Calculated properties

formula; case; method; remark; result
hydroxylated α-cristobalite SiO2(101) with 4.9 single silanols per nm²; "reaction O-Sn(NMe2)3* + NH3 → O-Sn(NH2)(NMe2)2* + HNMe2 (co-reactant's ligand exchange; following O-H* + Sn(NMe2)4 → O-Sn(NMe2)3* + HNMe2; the grafted Sn is bonded to one O of the surface), surface supercell of 1.63 nm²"; transition-state theory on ωB97M-V//r2SCAN+rVV10; "r2SCAN+rVV10 missed its lab check on barriers; the products lie above the transition state"; "log10 of the reaction rate per free site in s⁻¹ from the gas at 1 Torr and 100 °C 3.1; log10 of the reaction rate per free site in s⁻¹ from the gas at 1 Torr and 200 °C 2.6; log10 of the reaction rate per free site in s⁻¹ from the gas at 1 Torr and 300 °C 2.4; log10 of the reaction rate per free site in s⁻¹ from the gas at 1 Torr and 400 °C 2.2; log10 of the rate constant in s⁻¹ from the adsorbed state at 100 °C 5.6; log10 of the rate constant in s⁻¹ from the adsorbed state at 200 °C 6.8"
otherwise H-covered Si(001)-2×1; reaction Si2H6(g) → Si2H5* + H* (dissociative adsorption) at the two atoms of one dimer (bare Si and bare Si), 2.36 nm² cell; transition-state theory on rev-vdW-DF2//r2SCAN+rVV10; r2SCAN+rVV10 missed its lab check on barriers; "log10 of the reaction rate per free site in s⁻¹ from the gas at 1 Torr and 400 °C 2.8; log10 of the reaction rate per free site in s⁻¹ from the gas at 1 Torr and 600 °C 2.6; log10 of the reaction rate per free site in s⁻¹ from the gas at 1 Torr and 800 °C 2.5; log10 of the reaction rate per free site in s⁻¹ from the gas at 1 Torr and 1000 °C 2.4; log10 of the rate constant in s⁻¹ from the adsorbed state at 400 °C 10.9; log10 of the rate constant in s⁻¹ from the adsorbed state at 600 °C 11.2"